Computed values

We ran r2SCAN+rVV10 on a Si atom (bonded to 4 I, and to Si of the surface) of intact adsorbed SiI4 on clean NiSi(010) (Pnma setting, b the shortest axis) (coverage 0.89 × 10¹⁴ cm⁻²) (remark: the thin slab distorts; the surface is metastable, as it has a lower form; partly dissociated, with a bond stretched by over 18%; at best metastable, as a reacted form is lower) and found that its shortest Si–I bond length is 2.48 Å, its largest bonded Si–I distance is 2.88 Å, its bond length from adsorbate Si to surface Si is 2.43 Å and its height relative to the topmost heavy atom of the surface before adsorption is 2.3 Å.